First-principles data

Task: estimate the rev-vdW-DF2 result for Rh(acac)(CO)2 adsorbed on Rh(111) precovered with 5.1 H per nm² (1.57 nm² cell, acac: acetylacetonate) (remark: this method missed its lab check on clean surfaces).
Answer: adsorption energy E<sub>ads</sub> (negative = bound) -3.17 eV and coverage-induced change in adsorption energy from the clean surface (positive if weaker) 0.10 eV